[r2SCAN molecular dynamics] clean MgO(100) after replacing O with 2 F at 2.8 nm⁻², recoil ejection of MgF from the surface, kick along the outward normal to the group MgF as a whole with ligands that it shared with its neighbours, which has 3 Mg-F and 1 F-Mg bonds to the surface and whose Mg is outermost, 1.41 nm² cell at 0 K, one trajectory after a recoil of 15.66 eV: force pulling the MgF back (at 55.77 fs) = 2.73 eV/Å, force pulling the MgF back (at 68.11 fs) = 2.23 eV/Å, force pulling the MgF back (at 83.94 fs) = 1.48 eV/Å, force pulling the MgF back (at 100.04 fs) = 0.66 eV/Å